Computed values

Task: estimate the PBE result for ErCr₃B₃C (space group Cmcm).
Answer: volume 10.0 Å3/atom

Task: estimate the MACE-MPA-0 (machine-learned potential) result for Hf₂VTiO₈ (space group C222).
Answer: lowest q = 0 optical phonon frequency ν_opt (minus sign if imaginary) -163.6 1/cm

Q: What does PET-MAD-S 1.6 (machine-learned potential) give for ZrMoN₂ (space group P3̄m1)?
A: The volume is 11.3 Å3/atom.

Task: estimate the PBEsol result for Ir₅Ni₂Pt (space group Pm) (at 6 GPa).
Answer: DOS within ~0.2 eV of E_F 1.354 states/eV per atom